DFT results

CH₃C(CH₂)(CH₃)N/Mo(111) was studied in rev-vdW-DF2, where its shortest bond from adsorbate C to surface Mo equals 2.25 Å, its shortest bond from adsorbate N to surface Mo equals 2.11 Å, its longest C-C bond length within the adsorbate equals 1.55 Å and its C-N bond length within the adsorbate equals 1.52 Å.

PhSH adsorbed on bare β-Mo2N(001) (not dissociated, surface concentration 0.69E14 cm-2) was studied in vdW-DF2 (remark: the surface is metastable, as it has a lower form; at best metastable, as a reacted form is lower in r2SCAN+rVV10), where its shortest bond from adsorbate C to surface Mo equals 2.30 Å.

Within rev-vdW-DF2, cyclo[CH2CHCHCHCHCH] adsorbed on Si-terminated Mo3Si(110) is found to have a shortest bond from adsorbate C to surface Mo of 2.19 Å, a shortest bond from adsorbate C to surface Si of 1.93 Å and a longest C-C bond length within the adsorbate of 1.53 Å.

adsorbed CH₃NC on Si-terminated Mo₅Si₃(110) was studied in rev-vdW-DF2, where its shortest bond from adsorbate C to surface Mo equals 1.97 Å, its shortest bond from adsorbate N to surface Mo equals 2.23 Å, its longest C-N bond length within the adsorbate equals 1.44 Å and its C-H bond length within the adsorbate equals 1.10 Å.